Crystal, Symmetry, System, Theory, Result
orthorhombic ordered Sn0.5Si0.5O2, #65, -, HSE06, Debye temperature from elastic wave velocities 760.0 K
orthorhombic MnB4, #71, +1.2% isotropic strain within the (100) plane, PBEsol, "density of states within about 0.2 eV of the Fermi energy 0.167 states/eV per atom; spin polarisation near the Fermi level -7.04 %; maximum atom-resolved spin moment 0.524 μB; strain energy 4.903 meV atom⁻¹; average in-plane normal stress (+ tensile, − compressive) 8.965 GPa"
orthorhombic TiCu3Al8, #21, under 12 GPa, MACE-MPA-0 (machine-learned potential), cell volume per atom 14.4 Å^3/atom
CeSF, P4/nmm, -, r²SCAN+SOC, magnetic moment 0.32 μB per atom